First-principles data

Mo on Ti's site in amorphous TiN, mean over sites by RPBE on r2SCAN geometries (remark: not checked against measurements; a learned potential made the glass) -> substitution energy relative to bulk Mo and bulk Ti 2.23 eV
amorphous SiO2 with a surface OH density of 4.1 nm⁻² by r2SCAN ΔSCF on r2SCAN+rVV10 geometries (remark: its lab check passed, but had no case like this; one small patch, and a learned potential made the glass; the surface is metastable, as it has a lower form) -> EB(Si 2p3/2) (interior site ~5 Å deep, E_vac = 0, calibrated to one experimental line) 108.86 eV, EB(O 1s) (interior site ~5 Å deep, E_vac = 0, calibrated to one experimental line) 538.20 eV
CuAu-ordered Ga0.5Al0.5As, Au_Al, ordered structure, atoms exchanged with the bulk elements by rev-vdW-DF2 with HSE06 band edges (remark: not checked against measurements) -> formation energy (EF = Eg/2) 2.45 eV, ground-state defect charge for EF − EV = Eg/2 -1 e
single CH4 molecule on freestanding graphene with a pore formed by removing one six-carbon ring and capping each of the 6 edge atoms with one H by transition-state theory on RPBE-D3(0) on r2SCAN+rVV10 geometries (remark: not checked against measurements; rough, by a factor of ten or more; no tunnelling) -> log10(k/s⁻¹) for crossing the permeation barrier, per pore, from the gas at 1 bar and 25 °C -41.2, log10(k/s⁻¹) for crossing the permeation barrier, per pore, from the gas at 1 bar and 400 °C -15.6
diamond cubic Si (Fd-3m), Sb on Si's site next to interstitial F, charge 0, C3v symmetry, local vibrational mode: the only one, mainly a stretch of Si-F by PBEsol at r2SCAN's lattice -> vibrational wavenumber in the harmonic approximation using a cell with 64 sites and a single k point 511 1/cm
Li atom dissolved interstitially in amorphous SnO2, EF = Eg/2 above the VBM by DD-PBE0 on r2SCAN geometries (remark: not checked against measurements; a learned potential made the glass) -> preferred charge state 1 e
β-Si3N4 (P63/m), Zr on Si's site, with the pure elements as reservoirs by HSE06 hybrid DFT (remark: a hybrid suits this metal reservoir poorly; not checked against measurements) -> formation energy (EF = Eg/2) 0.79 eV, ground-state defect charge for EF − EV = Eg/2 0.00 e, formation energy E_f of the defect with charge 0 for a Fermi level at the top of the valence band 0.79 eV, formation energy E_f of the defect with charge -1 for a Fermi level at the top of the valence band 5.27 eV, formation energy E_f of the defect with charge -2 for a Fermi level at the top of the valence band 10.36 eV, formation energy E_f of the defect with charge -4 for a Fermi level at the top of the valence band 21.23 eV
interstitial F in non-crystalline InGaZnO4, site where it relaxes to a fluoride ion in the -1 charge state, F coordinated to Zn (2.16 Å) and In (2.24 Å), Fermi level at the CBM, relative to ½F2 by DD-PBE0 (remark: a learned potential made the glass; not checked against measurements; one site in one model) -> defect formation energy, q = -1 -3.54 eV